Compound & Symmetry & System & Functional & Isomer shift against Ir metal (Ir) [mm/s] \\
\hline
AgIrS₂ & P2₁/m, #11 & 193Ir Mössbauer resonance & r2SCAN & -0.48 \\
NiIr₂Te₄ & Fd3̄m, #227 & 193Ir Mössbauer resonance & r2SCAN & -0.29 \\
Tm5Ir4Ge10 & P4/mbm & 193Ir Mössbauer spectrum & r2SCAN & -0.03 \\
Ba₂IrAuN & P4/mmm, #123 & 193Ir Mössbauer resonance & r2SCAN+rVV10 & 1.80 \\